First-principles data

RPBE//r²SCAN+rVV10 run on Si0.5Ge0.5(100)-(2×1), with one F on each dimer atom, etch step (*Ge)2SiF2 + HF(g) → (*Ge)SiF3 + *GeH (HF breaking the Si-Ge back bond; once the site has reacted with 1 F2), at a site where one Si atom starts bonded to F at 1.58, F at 1.59, Ge at 2.37, Ge at 2.37 Å, 1.22 nm² cell (remark: r2SCAN+rVV10 missed its lab check on barriers; one random arrangement of the alloy) finished: E(TS) − E(adsorbed state) = 1.39 eV, relative energy of the transition state, with the separated reactants as zero = 1.31 eV, Eb,rev = 1.81 eV
HSE06-D3(BJ)//r²SCAN+rVV10 with a CCSD(T) cluster correction run on a-SiO2 surface at a coverage of 4.1 F nm⁻², etch step (*O)2SiF2 + COF2(g) → (*O)SiF3 + *OCOF (COF2 breaking the Si-O back bond), Si site, starting coordination 2 F (1.56, 1.58 Å) + 2 O (1.60, 1.61 Å), rupture of the 1.61 Å bond, lateral cell area 1.45 nm² (remark: r2SCAN+rVV10 missed its lab check on barriers; one patch of a glass that a learned potential made; one site of one small amorphous model; the surface is metastable, as it has a lower form) finished: E_act (adsorbed reactants → TS) = 2.04 eV, transition-state energy minus the sum of the isolated reactant energies = 1.74 eV, Ea (reverse) = 1.89 eV, largest energy rise from any state to a later one on the reaction profile (overall barrier) = 2.04 eV
optB88-vdW//r²SCAN+rVV10 run on AlN(0001), with NH2 on three in four of the top Al atoms and NH3 on the rest, reaction N-H* + HfCp2Me2 → N-Hf(C5H5)2Me* + CH4 (HfCp2Me2 = bis(cyclopentadienyl)dimethylhafnium), 1.00 nm² cell (remark: r2SCAN+rVV10 missed its lab check on barriers; a higher saddle may lie on the way; an approximate top, which may be no true saddle; the polar slab has an unscreened field; the saddle may be that of another motion) finished: surface reaction barrier starting from the adsorbed state = 2.31 eV, transition-state level, with the zero of energy at the separated reactants = 1.49 eV
HSE06-D3(BJ)//r²SCAN+rVV10 with a ωB97M-V cluster correction run on (2×1)-reconstructed Si(100) carrying one Cl on every dimer atom, etch step Cl2(g) → Cl (held as an anion, near the surface but with no covalent bond to it) + Cl (on the site's own Si and its neighbour Ge), with the surface's Si-Ge (the named bond) parted (the first reaction of Cl2 near the Si-Ge dimer bond of (*Ge)2(*GeCl)SiCl; Ge in place of three of the site's Si neighbours), simulation cell with a 1.18 nm² cross-section parallel to the surface (remark: r2SCAN+rVV10 missed its lab check on barriers; another bond may react more easily) finished: E(TS) − E(adsorbed state) = 0.96 eV, relative energy of the transition state, with the separated reactants as zero = 0.79 eV, Eb,rev = 0.47 eV, effective activation energy Ea,eff (largest uphill climb from any state to a later one) = 0.96 eV